Simulation summary

Within r2SCAN-D4/SMD//B3LYP-D4 with 12 explicit outer waters, the dissociation equilibrium [Hf(HPO4)(H2O)6]²⁺ ⇄ H⁺ + [Hf(HPO4)(OH)(H2O)4]⁺ + H2O in aqueous medium (ligand, in any protonation state: phosphate) (remark: the same calculation in ωB97M-V/SMD missed its lab check; the method's mean absolute error on like measurements is 2.6 log units) is found to have a pKa at 25 °C of -0.9.